First-principles data

With SCAN, we obtain for tetragonal ZrRuIr<sub>6</sub> (P4/mmm) a V/N of 14.3 Å³/atom.

With PBEsol+U+D3(BJ)-ATM, we obtain for LuScCu2O2Te2 (P4mm) a V/N of 16.4 Å³/atom.

With PET-OMat-S+D3(BJ) (machine-learned potential), we obtain for trigonal Li<sub>2</sub>SnN<sub>2</sub> (P-3m1) a V/N of 9.9 Å³/atom.

Calculations on orthorhombic Nb<sub>2</sub>PtNi (Cmmm) with LDA yield a V/N of 14.6 Å³/atom.